Computed values

SrWO₄ (P2/c); HSE06+BSE; ground-state direct-exciton binding energy: 1.417 eV; lowest bright exciton energy: 3.671 eV; refractive index n at 589 nm with electron-hole interaction: 2.101 [experiment: SrWO4 (I41/a): refractive index = 1.8719 (at 589 nm, along c)]
Fe₆MnCo₂ (R-3); DFT-PBEsol; magnetic moment: 2.12 μB/atom
SnGe₇Se₇Te (Pmm2), V(Se)⁰ (site 3 of 5), relative to the pure elements, supercell of 32 atoms; SOGGA (remark: doubtful: it includes the strain energy of another functional's geometry); formation enthalpy: 2.24 eV
ThTl₂F₆ (P-62m), Tlᵢ⁰, relative to the pure elements, supercell of 27 atoms; hybrid DFT (HSE06) (remark: doubtful: it includes the strain energy of another functional's geometry); formation enthalpy: 2.28 eV
W₄Mo₄Cr (Fmmm), (110)-oriented surface, 8.0 Å thick layer; HSE12s; calculated band-gap energy: 0.00 eV
ZrTaPtGe2 (Cm); DFT (r2SCAN); Debye temperature derived from elastic moduli: 276.9 K
CsH₆AsC₂Se₂ (C2/c), V(As)⁰, 48-atom supercell; DFT (r2SCAN); mean outward displacement of first-shell atoms from the defect site: -0.265 Å; maximum host-atom displacement Δr_max: 1.544 Å
Ca₂LaGa₆ (P6/mmm), (10-10)-oriented surface, 19.1 Å thick layer; DFT (r2SCAN); vacuum work function: 4.08 eV